Simulation summary

r2SCAN meta-GGA predicts that rhombohedral GeTa₃(PO₄)₆ (space group R3) has an electric field gradient (EFG) V_zz at germanium nuclei of 0.178 ×10²¹ V/m², a η_Q(Ge) of 0.00, a size of the Ge NMR quadrupolar coupling C_Q of 0.842 MHz and a highest nuclear quadrupole resonance frequency of germanium of 0.140 MHz.
r2SCAN meta-GGA gives InGaRhS4 (space group Imma) an electric field gradient (EFG) V_zz at indium nuclei of -3.86 ×10²¹ V/m², a η_Q(In) of 0.22, a size of the In NMR quadrupolar coupling C_Q of 72.0 MHz, a highest nuclear quadrupole resonance frequency of indium of 12.0 MHz, an electric field gradient (EFG) V_zz at gallium nuclei of 0.53 ×10²¹ V/m² and a η_Q(Ga) of 0.53.
r2SCAN meta-GGA predicts that tetragonal Sr₂Ni₃GaGe₄ (space group P4̄m2) has an electric field gradient (EFG) V_zz at strontium nuclei of 2.56 ×10²¹ V/m², a η_Q(Sr) of 0.83, a size of the Sr NMR quadrupolar coupling C_Q of 18.9 MHz, a highest nuclear quadrupole resonance frequency of strontium of 2.96 MHz, an electric field gradient (EFG) V_zz at gallium nuclei of -3.28 ×10²¹ V/m² and a η_Q(Ga) of 0.00.
r2SCAN meta-GGA predicts that Nd2GeO5 (space group P21/c) has an electric field gradient (EFG) V_zz at germanium nuclei of 8.11 ×10²¹ V/m², a η_Q(Ge) of 0.73, a size of the Ge NMR quadrupolar coupling C_Q of 38.4 MHz and a highest nuclear quadrupole resonance frequency of germanium of 6.12 MHz.
r2SCAN meta-GGA predicts that orthorhombic La₂Pd₃Cu₂ (space group Cmcm) has an electric field gradient (EFG) V_zz at copper nuclei of 1.22 ×10²¹ V/m², a η_Q(Cu) of 0.48, a size of the Cu NMR quadrupolar coupling C_Q of 6.50 MHz and a highest nuclear quadrupole resonance frequency of copper of 3.37 MHz.
r2SCAN meta-GGA predicts that tetragonal LuBi₂O₄Cl (space group P4/mmm) has an electric field gradient (EFG) V_zz at chlorine nuclei of 1.02 ×10²¹ V/m², a η_Q(Cl) of 0.00, a size of the Cl NMR quadrupolar coupling C_Q of 2.01 MHz and a highest nuclear quadrupole resonance frequency of chlorine of 1.01 MHz.
r2SCAN+rVV10 predicts that monoclinic Zn₂(O₂)F₄ (space group C2/m) has an electric field gradient (EFG) V_zz at zinc nuclei of 3.91 ×10²¹ V/m², a η_Q(Zn) of 0.03, a size of the Zn NMR quadrupolar coupling C_Q of 11.5 MHz, a highest nuclear quadrupole resonance frequency of zinc of 3.46 MHz, an electric field gradient (EFG) V_zz at oxygen nuclei of 14.3 ×10²¹ V/m² and a η_Q(O) of 0.02.
r2SCAN meta-GGA gives tetragonal Ti₆FeRh (space group I4/mmm) an electric field gradient (EFG) V_zz at iron nuclei of -2.42 ×10²¹ V/m², a η_Q(Fe) of 0.00, an electric field gradient (EFG) V_zz at rhodium nuclei of -1.05 ×10²¹ V/m² and a η_Q(Rh) of 0.00.